Simulation summary

hexagonal Ru3GaGe2 (P6/mmm, no. 191) was studied in PBEsol, where its ΔE_f equals -0.06 eV per atom.
Within vdW-DF2, monoclinic ZnBr3 (C2, no. 5) (remark: doubtful: it relaxed to a cell whose proportions differ from the given one's by over 8%) is found to have a ΔE_f of -0.95 eV per atom.
Within vdW-DF-cx, orthorhombic AlB7N8 (Imm2, no. 44) (remark: doubtful: it includes the strain energy of another functional's geometry) is found to have a ΔE_f of -1.20 eV per atom.
Within PET-OMat-S (machine-learned potential), Mg4Pd2GaAl (P-6m2) is found to have a ΔE_f of -0.50 eV per atom.
Within PBEsol, orthorhombic CaSnBi2O8 (Cmmm, no. 65) is found to have a ΔE_f of -1.49 eV per atom.
tetragonal LiIn3As2S2 (P-4m2, no. 115) was studied in PET-MAD-S 1.6 (machine-learned potential), where its ΔE_f equals -0.75 eV per atom.
Within r2SCAN, Cu2Co8In5Ga (I4/mmm) is found to have a ΔE_f of 0.19 eV per atom.
tetragonal Sr2PdH4 (I4/mmm, no. 139) was studied in SOGGA11, where its ΔE_f equals -0.34 eV per atom.
orthorhombic CuAu5In2 (Pmm2, no. 25) was studied in r²SCAN-L (remark: doubtful: it includes the strain energy of another functional's geometry), where its ΔE_f equals -0.09 eV per atom.
Within MACE-MPA-0 (machine-learned potential), trigonal Hf2Ni12Si7 (P-3, no. 147) is found to have a ΔE_f of -0.65 eV per atom.
cubic MgZrNi4 (F-43m, no. 216) was studied in SevenNet-l3i5 (machine-learned potential), where its ΔE_f equals -0.41 eV per atom.
monoclinic Sr6AsP2At3 (C2/m, no. 12) (C2/m chemical order, 33% hetero-pairs) was studied in HSE06, where its ΔE_f equals -1.64 eV per atom.
Within r2SCAN, La4PtSeS2 (Imma) (Imma order with 62% unlike pairs) is found to have a ΔE_f of -2.07 eV per atom.
Within PET-OMAD-S (machine-learned potential), tetragonal Ti5ZnCd2 (I4/mmm, no. 139) is found to have a ΔE_f of -0.09 eV per atom.
Ga2Al4Sb3As3 (P3m1) was studied in PET-OMat-S (machine-learned potential), where its ΔE_f equals -0.26 eV per atom.
Within MACE-MPA-0 (machine-learned potential), cubic Cs2KIrO6 (Fm-3m, no. 225) is found to have a ΔE_f of -1.19 eV per atom.
rhombohedral Co2PtAl4 (R-3m, no. 166) (R-3m chemical order, 50% hetero-pairs) was studied in BEEF-vdW (remark: doubtful: it includes the strain energy of another functional's geometry), where its ΔE_f equals -0.65 eV per atom.
Ni3Ir (Immm) was studied in PBEsol, where its ΔE_f equals 0.12 eV per atom.
tetragonal Cs2GeClBr5 (I4mm, no. 107) was studied in r2SCAN, where its ΔE_f equals -1.46 eV per atom.
tetragonal Ba2MoO5 (I4mm, no. 107) was studied in AM05, where its ΔE_f equals -2.63 eV per atom.
KScRu2O6 (P4/mmm) was studied in LAK (remark: doubtful: it includes the strain energy of another functional's geometry), where its ΔE_f equals -1.74 eV per atom.
tetragonal Ba2HfTaO6 (P4/mmm, no. 123) was studied in r2SCAN, where its ΔE_f equals -3.44 eV per atom.
orthorhombic Co2NiSiO4 (Fmm2, no. 42) was studied in r2SCAN, where its ΔE_f equals -1.54 eV per atom.
Within LDA, orthorhombic Hf2ZrNiSi4 (Pmm2, no. 25) (remark: doubtful: it includes the strain energy of another functional's geometry) is found to have a ΔE_f of -0.56 eV per atom.
orthorhombic MgHgZnTe3 (Imm2, no. 44) was studied in SevenNet-l3i5+D3(BJ) (machine-learned potential), where its ΔE_f equals -0.43 eV per atom.
tetragonal TiNbS (P4/nmm, no. 129) was studied in r²SCAN+D3(BJ), where its ΔE_f equals -1.09 eV per atom.
monoclinic ordered In4SbAs0.5P1.5 (Pm, no. 6) was studied in PBEsol+D3(BJ) (remark: doubtful: it includes the strain energy of another functional's geometry), where its ΔE_f equals -0.02 eV per atom.
Within PBEsol, trigonal HgZn2S2Se (P3m1, no. 156) is found to have a ΔE_f of -0.53 eV per atom.
Within HSE06, tetragonal RbPbTe2 (I4/mcm, no. 140) (remark: doubtful: it includes the strain energy of another functional's geometry) is found to have a ΔE_f of -0.61 eV per atom.
Within r2SCAN, tetragonal Sr2Ca2PBiO (I4mm, no. 107) is found to have a ΔE_f of -1.84 eV per atom.
Within HSE06, rhombohedral Mg2ScTaO6 (R3, no. 146) is found to have a ΔE_f of -3.16 eV per atom.
CsKGe2P2 (P3m1) was studied in r2SCAN, where its ΔE_f equals -0.33 eV per atom.